Computed values

Q: What does r²SCAN give for Ti3Pd5 intermetallic [P4/mmm]?
A: The lattice parameter along the a axis is 3.276 angstrom, the lattice parameter c is 11.45 angstrom, the calculated density is 9.135 g/cm³, the average nearest-neighbor distance ⟨dNN⟩ is 2.661 angstrom, the shortest center-to-vertex distance in the Pd coordination polyhedron is 2.611 angstrom and the first-shell Pd bond distance (max.) is 3.276 angstrom.
In experiments on it, a = 3.263, c = 11.436 Å (tetragonal tP8).

Q: What does r²SCAN give for the niobium vanadium boride NbV2B6 [P6/mmm]?
A: The lattice parameter along the a axis is 5.248 angstrom, the lattice parameter c is 3.136 angstrom, the calculated density is 5.765 g/cm³ and the average nearest-neighbor distance ⟨dNN⟩ is 1.917 angstrom.

Q: What does GGA-PBEsol give for Ga2Al4N3As3 [Cm] (-0.8% uniaxial strain along [100])?
A: The lattice parameter along the a axis is 13.22 angstrom, the unit-cell edge length b is 3.543 angstrom, the lattice parameter c is 8.485 angstrom, the calculated density is 4.455 g/cm³, the average nearest-neighbor distance ⟨dNN⟩ is 2.089 angstrom and the shortest center-to-vertex distance in the N coordination polyhedron is 1.873 angstrom.

Q: What does r²SCAN give for MnFe2 intermetallic [Cmcm] (+1.2% biaxial strain in the (100) plane)?
A: The lattice parameter along the a axis is 2.425 angstrom, the unit-cell edge length b is 12.86 angstrom, the lattice parameter c is 3.917 angstrom, the calculated density is 9.061 g/cm³, the average nearest-neighbor distance ⟨dNN⟩ is 2.412 angstrom and the shortest center-to-vertex distance in the Mn coordination polyhedron is 2.411 angstrom.

Task: estimate the r²SCAN result for B5N3PAs [Imm2] (+4.5% biaxial strain in the (100) plane).
Answer: lattice parameter along the a axis 2.830 angstrom, unit-cell edge length b 3.006 angstrom, lattice parameter c 21.14 angstrom, calculated density 3.729 g/cm³, average nearest-neighbor distance ⟨dNN⟩ 1.752 angstrom and shortest center-to-vertex distance in the As coordination polyhedron 1.975 angstrom

Task: estimate the r²SCAN result for CoIn4 intermetallic [Pm-3m].
Answer: lattice parameter along the a axis 4.953 angstrom, calculated density 7.080 g/cm³ and average nearest-neighbor distance ⟨dNN⟩ 2.682 angstrom

Q: What does r²SCAN give for the strontium oxide SrO2 [C2/c] (-2.25% biaxial strain in the (001) plane)?
A: The lattice parameter along the a axis is 7.091 angstrom, the unit-cell edge length b is 3.736 angstrom, the lattice parameter c is 7.550 angstrom, the calculated density is 4.507 g/cm³, the average nearest-neighbor distance ⟨dNN⟩ is 1.835 angstrom and the shortest center-to-vertex distance in the O coordination polyhedron is 1.497 angstrom.
In experiments on unstrained SrO2 (I4/mmm), the density is 4.78 g/cm³.

Task: estimate the r²SCAN result for Zn4SSe2Te [I-42m].
Answer: lattice parameter along the a axis 5.710 angstrom, lattice parameter c 11.39 angstrom, calculated density 5.176 g/cm³, average nearest-neighbor distance ⟨dNN⟩ 2.413 angstrom, shortest center-to-vertex distance in the Te coordination polyhedron 2.611 angstrom and first-shell Te bond distance (max.) 2.611 angstrom

Task: estimate the HSE result for ordered Si0.25Ge0.75O2 [P-4] (+1.2% biaxial strain in the (001) plane).
Answer: lattice parameter along the a axis 5.120 angstrom, lattice parameter c 7.492 angstrom, calculated density 3.162 g/cm³, average nearest-neighbor distance ⟨dNN⟩ 1.689 angstrom, shortest center-to-vertex distance in the Si coordination polyhedron 1.623 angstrom and first-shell Si bond distance (max.) 1.623 angstrom

Q: What does r²SCAN give for TaRu5Si4 [P4/mmm] (at 4 GPa)?
A: The lattice parameter along the a axis is 2.899 angstrom, the lattice parameter c is 15.24 angstrom, the calculated density is 10.35 g/cm³, the average nearest-neighbor distance ⟨dNN⟩ is 2.504 angstrom, the shortest center-to-vertex distance in the Si coordination polyhedron is 2.447 angstrom and the first-shell Si bond distance (max.) is 2.560 angstrom.

Q: What does r²SCAN give for the lutetium copper silicide LuCuSi [P63mc]?
A: The lattice parameter along the a axis is 4.110 angstrom, the lattice parameter c is 7.013 angstrom, the calculated density is 8.629 g/cm³, the average nearest-neighbor distance ⟨dNN⟩ is 2.543 angstrom, the shortest center-to-vertex distance in the Si coordination polyhedron is 2.401 angstrom and the first-shell Si bond distance (max.) is 2.401 angstrom.

Q: What does r²SCAN give for TaAgAl intermetallic [Imma]?
A: The lattice parameter along the a axis is 5.195 angstrom, the unit-cell edge length b is 5.225 angstrom, the lattice parameter c is 7.187 angstrom, the calculated density is 10.75 g/cm³ and the average nearest-neighbor distance ⟨dNN⟩ is 2.701 angstrom.

Task: estimate the r²SCAN result for HfPtPd2 intermetallic [P4/mmm].
Answer: lattice parameter along the a axis 3.970 angstrom, lattice parameter c 4.029 angstrom, calculated density 15.34 g/cm³ and average nearest-neighbor distance ⟨dNN⟩ 2.807 angstrom

Task: estimate the r²SCAN result for CdZn4Se4Te [R3m] (at 0.5 GPa).
Answer: lattice parameter along the a axis 4.101 angstrom, lattice parameter c 50.99 angstrom, calculated density 5.482 g/cm³, average nearest-neighbor distance ⟨dNN⟩ 2.490 angstrom, shortest center-to-vertex distance in the Te coordination polyhedron 2.620 angstrom and first-shell Te bond distance (max.) 2.732 angstrom

Q: What does r²SCAN give for MgZnHg4Se4Te2 [Cm] (at 2 GPa)?
A: The lattice parameter along the a axis is 7.465 angstrom, the unit-cell edge length b is 12.97 angstrom, the lattice parameter c is 7.072 angstrom, the calculated density is 7.097 g/cm³, the average nearest-neighbor distance ⟨dNN⟩ is 2.562 angstrom and the shortest center-to-vertex distance in the Zn coordination polyhedron is 2.409 angstrom.

Q: What does r²SCAN give for NbPtAl2 intermetallic [P4/mmm] (+1.5% uniaxial strain along [001])?
A: The lattice parameter along the a axis is 2.898 angstrom, the lattice parameter c is 7.397 angstrom, the calculated density is 9.139 g/cm³, the average nearest-neighbor distance ⟨dNN⟩ is 2.705 angstrom, the shortest center-to-vertex distance in the Nb coordination polyhedron is 2.879 angstrom and the first-shell Nb bond distance (max.) is 2.898 angstrom.